Computed values

We ran PET-MAD-S 1.6+D3(BJ) (machine-learned potential) on Bi3CuSiSe7 [P63] and found that its E_f is -0.39 eV atom⁻¹.
We ran DFT (LDA) on rhombohedral Co2NiSi2 [No. 160] (remark: doubtful: it includes the strain energy of another functional's geometry) and found that its E_f is -0.53 eV atom⁻¹.
We ran DFT (LDA) on orthorhombic Al4NP2As [No. 25] and found that its E_f is -0.73 eV atom⁻¹.
When PtPd2Ge4 [R-3m] is calculated with MACE-MPA-0 (machine-learned potential), the E_f is -0.33 eV atom⁻¹.